DFT results

r2SCAN predicts that Ba3LaCuAs4 [Pmmn] (no spin) has a V/N of 31.4 Å³/atom.

r2SCAN+rVV10 gives trigonal Ti2Mg2Se5 [P-3] a ΔE_f of -1.35 eV/atom.

PBEsol+DMFT at 600 K with a fixed double counting gives rhombohedral Ru4Cr [R-3m] (double counting: fixed, bands: pbesol, kelvin: 600) a magnetic-ion PDOS normalized to the total DOS at the poorer DMFT gap edge (0 when the gap is absent or determined by a wide band) of 0.00 %.

r2SCAN predicts that triclinic Ir2ScAgO6 [P-1] has a V/N of 11.7 Å³/atom.